Within r2SCAN, Cs2RbKCd4P4 in C2/m is found to have a minimum first-shell distance around Cd of 2.545 Å and a distance from cadmium to the furthest atom in its first coordination sphere of 2.561 Å.